First-principles data

Compound, Case, Functional, Remark, Result
amorphous SiO2 functionalized with 2.1 trimethylsilyloxy and 2.1 OH groups per nm², "recoil ejection of H from the surface, H atom 3.80 Å below the topmost atom, with 1 H-O bond to the surface, 8.55 eV recoil along the outward surface normal, 1.45 nm² cell, 0 K, single trajectory", r²SCAN molecular dynamics, a learned potential made the glass, kinetic energy of the H along the normal (at 1.36 fs) 7.42 eV; kinetic energy of the H along the normal (at 2.89 fs) 4.96 eV; kinetic energy of the H along the normal (at 4.75 fs) 3.03 eV; kinetic energy of the H along the normal (at 6.94 fs) 2.20 eV; kinetic energy of the H along the normal (at 9.31 fs) 1.83 eV; kinetic energy of the H along the normal (at 12.18 fs) 1.68 eV
"GaN(0001), with H on three in four of the top Ga atoms", "recoil ejection of H from the surface, T = 0 K, cell area A = 1.05 nm², E_recoil = 3.63 eV, outward and ⊥ surface, outermost H bound to 1 surface Ga, single trajectory", r²SCAN molecular dynamics, -, kinetic energy of the H along the normal (at 2.15 fs) 2.61 eV; kinetic energy of the H along the normal (at 4.93 fs) 1.28 eV; kinetic energy of the H along the normal (at 9.04 fs) 0.58 eV; kinetic energy of the H along the normal (at 13.83 fs) 0.33 eV
"initially bare Si(100), with buckled dimers (p(2×2)), then modified (added H: 6.8 per nm²)", "recoil ejection of H from the surface, kick along the outward normal to the H atom, which has 1 H-Si bond to the surface and is outermost, 1.18 nm² cell at 0 K, one trajectory after a recoil of 3.707 eV", r²SCAN molecular dynamics, -, kinetic energy of the H along the normal (at 2.13 fs) 2.62 eV; kinetic energy of the H along the normal (at 4.92 fs) 1.22 eV; kinetic energy of the H along the normal (at 9.08 fs) 0.53 eV; kinetic energy of the H along the normal (at 15 fs) 0.26 eV